Calculated properties

Crystal & Symmetry & System & Method & Remark & Result \\
\hline
initially clean Au(100) after adsorption of 3.0 H atoms per nm² & - & reaction H(g) → H(surface), 1.34 nm² cell & rev-vdW-DF2//r2SCAN+rVV10 & r2SCAN+rVV10 missed its lab check & average ΔE of reaction over the coverage range from zero to the present coverage -2.35 eV \\
amorphous In-Ga-Zn oxide (In:Ga:Zn = 10:1:1) & - & H atom (neighbours In at 1.86 Å (which has 3 O), In at 2.07 Å (5 O); nearest O at 2.54 and 2.64 Å) at an O vacancy with one H 2.5 Å away (charge -1; as H on metal; the missing O was bonded to 2 In and 1 Ga; the metals nearest to the vacant site are In at 1.4 Å, Ga at 1.6 Å, In at 2.2 Å, In at 3.2 Å and In at 3.5 Å) & LAK on r2SCAN geometries & such values missed their lab check, which had only other elements; a learned potential made the glass; metals trap two of the electrons, and in HSE06 such forms are almost never as stable as charge +1 & nuclear quadrupole coupling constant C_Q of ²H 0.038 MHz; asymmetry parameter of the nuclear quadrupole interaction 0.68 \\
gas-phase dissociative ionization e⁻ + Cu(acac)(py) → Cu(acac)⁺ + pyridine + 2 e⁻ & - & acac: acetylacetonato, py: pyridine & ωB97M-V//ωB97X-D3(BJ) & not checked against measurements; the double hybrid and the other functionals disagree & 0 K thermochemical threshold energy 9.04 eV \\
CH3 adsorbed on Si-terminated NiSi2(111) precovered with 9.5 Cl per nm² & - & 1.15 nm² cell & rev-vdW-DF2 & the surface itself rearranges; the layer rearranges into a higher form than its reference, and a lower one may exist & Bader charge on the adsorbate (net) -0.56 e; adsorption-induced work function change -0.18 eV; highest harmonic wavenumber of the adsorbate 3057 1/cm \\
gaseous Co(EtCp)(OH) & - & name: (ethylcyclopentadienyl)(hydroxo)cobalt & G0W0@ωB97X-D3(BJ)//ωB97X-D3(BJ) & not checked against measurements & ionisation energy of occupied level 13, counted from the highest, degenerate levels grouped 12.4 eV; ionisation energy of occupied level 14, counted from the highest, degenerate levels grouped 12.4 eV; ionisation energy of occupied level 15, counted from the highest, degenerate levels grouped 12.7 eV; ionisation energy of occupied level 16, counted from the highest, degenerate levels grouped 13.0 eV; ionisation energy of occupied level 17, counted from the highest, degenerate levels grouped 13.0 eV; ionisation energy of occupied level 18, counted from the highest, degenerate levels grouped 13.0 eV \\
ZnF2(110) with one added ZnF2 unit & - & ligand transfer F* + SiHCl(CH3)2 → Cl* + SiHF(CH3)2, which hands Cl to the added Zn atom (originally bonded to 5 F), 1.65 nm² cell & transition-state theory on rev-vdW-DF2//r2SCAN+rVV10 & r2SCAN+rVV10 missed its lab check on barriers & log10 of the kinetic constant in s⁻¹ for the adsorbed molecule passing over the barrier at 150 °C 6.4; log10 of the kinetic constant in s⁻¹ for the adsorbed molecule passing over the barrier at 250 °C 7.6; log10 of the kinetic constant in s⁻¹ for the adsorbed molecule passing over the barrier at 350 °C 8.5 \\
α-Al2O3 & #167 & (Y_Al + H_i) complex, charge 0, spin 1/2, about C1 symmetry, nucleus: Y with 6 O at 2.06 to 2.29 Å, part of the defect, 2.78 Å from the atom with the most spin & DD-PBE0 on HSE06 geometries & this charge is never the stable one; the isotropic part lacks core polarization & ⁸⁹Y isotropic hyperfine coupling constant 2.25 MHz; ⁸⁹Y dipolar hyperfine coupling constant T (A∥ = A_iso + 2T) 0.08 MHz \\
the reaction Cu(acac)2(g) + H2(g) → Cu(s) + Hacac(g) + CH3CCH(g) + CH2CO(g) + H2O(g) & - & Hacac: acetylacetone (enol), acac: acetylacetonate & RPBE//rev-vdW-DF2 & this method missed its lab check, putting depositions too far uphill & reaction energy (electronic) 1.62 eV; reaction free energy at 200 °C with each gas at 1 bar -0.21 eV; reaction free energy at 300 °C with each gas at 1 bar -0.58 eV; reaction free energy at 400 °C with each gas at 1 bar -0.94 eV \\
an O vacancy in amorphous In-Ga-Zn oxide (In:Ga:Zn = 1:3:6) & - & mean over 10 sites with 1 Ga + 3 Zn around the O site & HSE06 & a learned potential made the glass; not checked against measurements & E_a,min (single vacancy hop, q = +2) 0.76 eV \\
a single Cu adatom on Al(111) with Pb in a quarter of its top layer & - & - & r2SCAN+rVV10 & the adatom is metastable, as it's lower once it enters or rearranges the surface; the added element's arrangement is assumed & energy change on exchange with a surface atom -0.698 eV \\
rutile GeO2 & #136 & Zn_Ge defect, net spin 3 μB at charge +1 and 2 μB at charge 0 & HISS & such values missed their lab check & FWHM at 0 K of the luminescence from electron capture by a centre of charge +1 0.57 eV \\
Ge3≡Ge• dangling bond near the GeO2/Ge(001) interface & - & 0.9 Å into the Ge from interface 1, total charge 0, reaction: among the atoms of Ge• + NH3, a step that breaks Ge-Ge and N-H and forms Ge-H and Ge-N & LC-ωPBE & one path at one site in one model; a more direct path may be much lower; an end point may not be fully relaxed; may include a change elsewhere in the stack; more than one step, with one saddle converged; not checked against measurements & forward reaction barrier 2.18 eV \\
wurtzite BeO & P63mc & S migration by the interstitial mechanism, path: the lowest for long-range travel, charge -2 & r²SCAN & a rival form or path lies close; it may have changed its form; not checked against measurements & E_m at +2% biaxial (001) in-plane strain 3.197 eV \\
HfZrO4 & Pc & F on O's site next to interstitial H, on the O site with 1 Hf + 2 Zr neighbours at a mean 2.11 Å, net spin 1 μB at charge -1 and 0 μB at charge -2 & HISS & one charge is never the lowest (negative U); one vibration describes it poorly; such values missed their lab check & Huang–Rhys factor S for relaxation in charge state -1 from the geometry of charge state -2 44; effective phonon energy at charge -1, -1/-2 configuration coordinate 30 meV; effective phonon energy at charge -2, -1/-2 configuration coordinate 29 meV \\
EtSH adsorbed on bare diamond(100), with symmetric dimers (2×1) & - & coverage 0.99 per nm², reacted: split into C2H5S (on C) and H (on C), 1 S-H bond opened & HSE06-D3//r2SCAN+rVV10 & the same calculation in r2SCAN+rVV10 missed its lab check; other products may be lower & E_ads for reactive adsorption from the gas phase (negative if exothermic) -3.84 eV \\
SiO2-on-silicon system with (001) substrate orientation & - & O atom (bonded to 2 Si at 1.64 to 1.65 Å with an angle of 153°; 3.9 Å from the defect's centre; 0.3 Å into the Si from the interface) at a Si dangling bond (backed by three Si, a model of the Pb1 centre) with added S (charge 0; spin moment 1 μB; 0.3 Å into the Si from the interface) in a stack & HSE06 ΔSCF & atoms' shifts narrowly missed their lab check; one small model of the interface; the mean of any spin-split line; includes this model's interface dipole & O 1s BE shift (reference: mean peak position inside the amorphous SiO2, defect absent) -1.38 eV \\
P on W's site in amorphous Ru46W28N26 & - & mean over sites & PBEsol on r2SCAN geometries & not checked against measurements; a learned potential made the glass; only 2 sites gave a value & substitutional formation energy referenced to bulk P and bulk W 1.05 eV \\
180° domain wall on (010) in ferroelectric orthorhombic Pca2_1 Hf0.5Zr0.5O2 with Lu substituted for Hf at the wall & - & with the tetragonal pattern reversed and the polar layers in register, which is locally Pbca, cations ordered in planes that alternate along c, charge -1, defect at (0, 0, 0) of the non-polar parent's cell, one defect per 53 Å² of wall, wall moving with oxygen crossing the cation plane & LDA on r2SCAN+rVV10 geometries & not checked against measurements & DW migration barrier, defect-free, same wall area 0.766 eV \\
gas-phase ligand exchange Co(acac)2 + SiH(CH3)3 → CoH(acac) + Si(CH3)3(OC(CH3)(CHC(CH3)(O))) & - & acac: acetylacetonate & ωB97M-V//ωB97X-D3(BJ) & not checked against measurements; the saddle lies below the separated products & Δ‡H at 298 K (quartet path, vs. separated reactants) 84.6 kJ/mol \\
intermediate along the aqueous pathway breaking the Si-O bond of Si(CH3)(OH)2-OSiH3 (cluster model for an organosilicate low-k dielectric) by OH⁻ & - & no further explicit waters, etchant at 1 mol/L, associative path; at this point: adduct & ωB97M-V/SMD//B3LYP-D4 & - & Si–O(leaving group) Wiberg bond index 0.49; IAO atomic charge at the Si centre 1.78 e; charge of the departing O atom in the intrinsic atomic orbital basis -1.06 e \\
interstitial H in non-crystalline In-Mg oxide of metal ratio In:Mg = 5:1 & - & mean over sites & DD-PBE0 + transition-state theory with r2SCAN prefactors & a learned potential made the glass; not checked against measurements & lg(k/s⁻¹) of the lowest-barrier H⁺ hop to a different O at 100 °C, charge state +1 5.7; lg(k/s⁻¹) of the lowest-barrier H⁺ hop to a different O at 250 °C, charge state +1 7.8 \\
reaction HOCl + SiH4 → HCl + SiH3(OH) in aqueous solution & - & undissociated molecules at 1 mol/L in pure water, no explicit solvent & ωB97M-V/SMD//B3LYP-D4 & checked against only a few measurements & Δ_rG(25 °C) -327.8 kJ/mol; change in electronic energy on reaction -335.4 kJ/mol \\
m-ZrO2 & - & Ta_Zr defect, net spin 0 μB at charge +1 and 1 μB at charge 0 & HISS & the host also self-traps holes; such values missed their lab check & classical (Franck-Condon) emission energy for radiative hole capture at charge 0 4.16 eV; Franck-Condon photoionization energy for hole release from charge +1 6.03 eV \\
hexagonal La2O3 & - & La-site vanadium, net spin 2 μB at charge 0 and 3 μB at charge -1 & HISS & one vibration describes it poorly; the host also self-traps holes; such values missed their lab check & emission FWHM at 0 K for hole capture in charge state -1 0.42 eV \\